[rev-vdW-DF2] CH₂CHCHCHO on Ru(0001) (remark: this method missed its lab check): formation energy w.r.t. CH₄(g) + H₂O(g) + H₂(g) = 2.81 eV
[rev-vdW-DF2] cyclic C(CCH)CHCH(O)CHCHCH adsorbed on the Mo(111) surface (remark: this method missed its lab check): formation energy w.r.t. CH₄(g) + H₂O(g) + H₂(g) = 6.48 eV